r²SCAN predicts that Zn7S3Se4 in Imm2 (+1% biaxial strain in the (001) plane, other dimensions held) has a me* of 0.15 m0.
r²SCAN predicts that Cu2GeAs2 in I-42d (on the lattice of Cu2GeP2) has an average nearest-neighbor distance of 2.290 angstrom and an As-site bond length averaged over the 5 nearest neighbours of 2.312 angstrom.
r²SCAN gives NaFeH3 in P63/mmc (spins up-up-down-down) a net magnetization of 0.0 μB/atom.
r2SCAN+D3(BJ) gives Sn3S3Se2Te in P3m1 (+1.6% biaxial strain in the (0001) plane, other dimensions held) (remark: doubtful: the average over energy may be far from the value at the Fermi level itself, and can even change the other way) a density of electronic states g(E) within roughly 0.2 eV on either side of the Fermi level of 0.125 states/eV per atom.
HSE06 predicts that Pb2SiC in R3m (at 1 GPa) has a density of electronic states g(E) within roughly 0.2 eV on either side of the Fermi level of 0.232 states/eV per atom.
r²SCAN predicts that Li4Zn3 in I4/mmm (on the lattice of Ag4Zn3) has a density of electronic states g(E) within roughly 0.2 eV on either side of the Fermi level of 0.309 states/eV per atom.
r²SCAN predicts that PbHg2Te3 in P-3m1 (at 3 GPa) has a mean atomic volume of 29 Å3/atom.
PET-OMAD-S (machine-learned potential) predicts that Sc2Pd4ZnIn in C2/m (R-3m order) has a mean atomic volume of 16 Å3/atom.
PBEsol gives CdZn3Se3Te in Ima2 a me* of 0.07 m0.
r²SCAN predicts that SiCoGe in Pnma (-2% uniaxial strain along [010]) has a density of electronic states g(E) within roughly 0.4 eV on either side of the Fermi level of 0.546 states/eV per atom, a strain energy of 2.907 meV per atom and a σ (uniaxial, tension positive) of -3.064 GPa.
SevenNet-0 (machine-learned potential) gives TaAg8 in I4/mmm a C44 of 26.16 GPa, a polycrystalline Poisson's ratio ν (Hill average) of 0.410, a longitudinal sound velocity vl (polycrystalline) of 3.383 km s⁻¹, a vt (polycrystal) of 1.318 km s⁻¹ and a Debye temperature from elastic constants of 170.4 K.
r²SCAN gives orthorhombic beryllium silicon nitride in Pna21 (+1.5% biaxial strain in the (001) plane, other dimensions held) a me* of 0.48 m0.
r²SCAN predicts that Ca2FeRu3Si2P2 in Ima2 has a density of electronic states g(E) within roughly 0.4 eV on either side of the Fermi level of 0.489 states/eV per atom and a total-energy difference E − E(ordered C2) of -3.973 meV per atom.
r2SCAN+D4 predicts that C10H6F6N2O2 in P-1 (at 2 GPa) has a harmonic mean of the directional hole effective masses of 3.353 m0.
HLE17 gives AgCNTe in Pnnm a me* of 0.93 m0.
r2SCAN+D3(BJ) gives W2Re2S5Te3 in P3m1 (-1% biaxial strain in the (0001) plane) an εzz (z normal to the (0001) plane) of 0.555 %.
PET-OMat-S (machine-learned potential) gives Fe7GaN2 in P4/mmm an arithmetic mean of the Voigt and Reuss shear moduli of 51.13 GPa, an E_VRH of 136.6 GPa, a C11 of 233.8 GPa, a C12 of 81.89 GPa, a C13 of 90.61 GPa and a C33 of 256.4 GPa.
PBEsol gives FeRhPdGa in F-43m a density of electronic states g(E) within roughly 0.2 eV on either side of the Fermi level of 0.985 states/eV per atom, an average vF of 2.254 10⁵ m/s, a spin polarization near the Fermi level of -67.71 % and a maximum local spin moment of 2.999 μ_B.
r2SCAN+D3(BJ) predicts that C26H20N2O4Te4 in C2/c has a mean atomic volume of 12 Å3/atom.
HSE06 predicts that TaIrCoZn in F-43m has a theoretical band-gap energy of 0.0 eV.
TASK gives Cs2BaCd2Te4 in C2/m (remark: doubtful) a me* of 0.50 m0.
MACE-MPA-0 (machine-learned potential) predicts that kotulskite (PdTe) in P63/mmc has a bulk modulus of 88 GPa.
r²SCAN gives MgCd3Zn2Te6 in P3m1 an arithmetic mean of the Voigt and Reuss shear moduli of 16.05 GPa, an E_VRH of 42.72 GPa, a C11 of 63.38 GPa, a C12 of 32.20 GPa and a C13 of 27.06 GPa.
PET-OMat-S (machine-learned potential) predicts that V5NiSi2 in P-4m2 has an arithmetic mean of the Voigt and Reuss shear moduli of 72.95 GPa, an E_VRH of 192.7 GPa, a C11 of 267.9 GPa, a C12 of 147.9 GPa, a C13 of 109.5 GPa and a C33 of 349.7 GPa.